{"compound": "gas-phase dissociation TaCl4(Me-amd)⁻ → TaCl3(Me-amd)⁻ + Cl", "system": "Me-amd: N,N'-dimethylacetamidinato", "method": "ωB97M-V//ωB97X-D3(BJ)", "remark": "not checked against measurements; a ground state's spin is unsure; spin-contaminated", "E_diss at 0 K [eV]": 4.70}
{"compound": "gas-phase dissociation BMe2(Me-amd)⁻ → BMe(Me-amd) + CH3⁻", "system": "Me-amd: N,N'-dimethylacetamidinato", "method": "ωB97M-V//ωB97X-D3(BJ)", "remark": "not checked against measurements; the ion is at best metastable; a dipole-bound anion wouldn't show in this basis", "E_diss at 0 K [eV]": 2.67}
{"compound": "gas-phase dissociation ZnCl(dmae)⁺ (rearranged) → ZnCl + dmae⁺ (rearranged)", "system": "dmae: 2-dimethylaminoethoxo", "method": "ωB97M-V//ωB97X-D3(BJ)", "remark": "not checked against measurements", "E_diss at 0 K [eV]": 0.69}
{"compound": "gas-phase dissociation ScCl3(thf)⁻ → ScCl2(thf) + Cl⁻", "system": "thf: tetrahydrofuran", "method": "ωB97M-V//ωB97X-D3(BJ)", "remark": "not checked against measurements", "E_diss at 0 K [eV]": 2.21}